First-principles data

crystal & space group & functional & result \\
\hline
orthorhombic Cs₂SnTe₄ & Pnma, No. 62 & r²SCAN+rVV10 & conduction-band effective mass 0.70 m₀ \\
orthorhombic Cs₂Pd₂RhS₄ & Fmmm, No. 69 & r²SCAN+rVV10 & Pd magnetic moment 0.05 Bohr magnetons; Rh magnetic moment 0.65 Bohr magnetons; S magnetic moment 0.03 Bohr magnetons \\